Computed values

1. H interstitial close to the Ge(001)/HfO2 interface, interface 1 (upper (001) face of Ge, against HfO2), 7.0 Å deep in Ge, 2 bonded Ge neighbours when charged +1, 1 when charged -1: HSE (remark: one site in one model; this method missed its lab check) +1/-1 trap level above the germanium valence band edge 0.33 eV, E_CBM(Ge) − ε(+1/-1) 0.33 eV, Et − Ev (+1/-1), a-HfO2 2.13 eV, CTL (+1/-1) depth below the a-HfO2 CBM 3.42 eV
2. oxygen vacancy (V_O) in the vicinity of the Al2O3/Ge(001) interface, 0.4 Å into amorphous Al2O3 from interface 1, the upper Ge(001) face against Al2O3: HISS (remark: one site in one model; one charge is only metastable; includes a wider rearrangement of the stack; the carrier is trapped on other atoms nearby; its rebonding leaves an atom further out short of a bond; the same calculation in HSE06 missed its lab check) 0/-1 trap level above the germanium valence band edge 1.72 eV, 0/-2 trap level above the germanium valence band edge 1.25 eV
3. boron replacing a dangling-bond germanium atom back-bonded to three germanium atoms close to the Ge(001)–GeO2 interface, Ge side of interface 1, d = 0.8 Å: TASK (remark: one site in one model; the same calculation in HSE06 missed its lab check) 0/-1 trap level above the germanium valence band edge 0.24 eV
4. a Ge vacancy near the interface of pseudomorphic Ge on Si(001), 0.7 Å into the Ge from interface 1, at a site bonded to 2 Ge + 2 Si: r²SCAN (remark: one site in one model; the same calculation in HSE06 missed its lab check) -1/-2 trap level above the germanium valence band edge 0.02 eV